{"formula": "rhombohedral yttrium oxide fluoride", "sg": "R-3m", "case": "Ca_Y", "xc": "DD-RSH-CAM", "shortest Ca–F bond length, q = +2 [angstrom]": 2.20, "Ca off-site displacement, q = +2 [angstrom]": 0.46, "shortest Ca–O bond length, q = +1 [angstrom]": 2.23, "Ca off-site displacement, q = +1 [angstrom]": 0.37, "shortest Ca–O bond length, q = -1 [angstrom]": 2.37, "Ca off-site displacement, q = -1 [angstrom]": 0.05}